The etch step (*Si)GeHCl2 + H2O(g) → *SiH + GeHCl2(OH)(g) (H2O breaking the last Ge-Si back bond) on Si(111) with a single hydrogen atom chemisorbed on each first-layer silicon atom (1.15 nm² cell) was studied in HSE06-D3(BJ)//r2SCAN+rVV10 with a CCSD(T) cluster correction (remark: not checked against measurements), where its E_ads = E(surface + reactant) − E(surface) − E(reactant) equals -0.21 eV, its reaction energy from separated reactants to separated products equals 0.40 eV, its energy of reaction from infinitely separated reactants to surface-bound products prior to desorption equals 0.09 eV and its energy required to desorb the volatile reaction product equals 0.31 eV.
Within HSE06-D3(BJ)//r2SCAN+rVV10, the reaction O-Hf(C5H5)(NMe2)2* + H → O-Hf(C5H5)(NMe2)* + HNMe2 (ligand's removal by a hydrogen atom; following O-H* + HfCp(NMe2)3 → O-Hf(C5H5)(NMe2)2* + HNMe2; the grafted Hf is bonded to one O of the surface) on hydroxylated α-cristobalite SiO2(101) with 4.9 single silanols per nm² (1.63 nm² cell) (remark: not checked against measurements; the surface has already gained unpaired spins) is found to have an adsorption energy before reaction, E(adsorbed) − E(separated) of -0.43 eV.